Computed values

DFT (PBE) run on gallium mononitride (P63/mmc) finished: frequency of the lowest Γ-point optical mode (negative values denote imaginary frequencies) = -42.92 cm-1, average high-frequency dielectric constant = 9.340 [experimental value: GaN (wurtzite, P63mc): electronic permittivity 5.35 (high-frequency)]